DFT results

When a hydroxyl's O at interstitial H (charge +1) in amorphous InGaZnO4 of low density (4.75 g/cm³) is calculated with HSE06 ΔSCF on r²SCAN geometries (remark: a learned potential made the glass; without the cell's charged background, about 0.2 eV higher per unit of positive charge; some sites aren't minima in HSE06; some sites include a lasting rearrangement of the glass), the ΔE_B(O 1s) averaged over the 3 sites with a first coordination shell of 2 In and 1 Zn, measured from the mean O value in the film without defects is 1.61 eV, the avg. ΔBE(O 1s) (3 sites bonded to 3 In, vs. mean O BE of the defect-free film) is 1.93 eV, the ΔE_B(O 1s) averaged over the 3 sites with a first coordination shell of 1 In and 1 Ga, measured from the mean O value in the film without defects is 1.94 eV, the average O 1s chemical shift for oxygen bonded to 1 In, 1 Ga and 1 Zn (3 sites, relative to the mean oxygen binding energy in the defect-free film) is 2.00 eV and the ΔE_B(O 1s) averaged over the 7 sites with a first coordination shell of 1 In and 2 Zn, measured from the mean O value in the film without defects is 1.59 eV.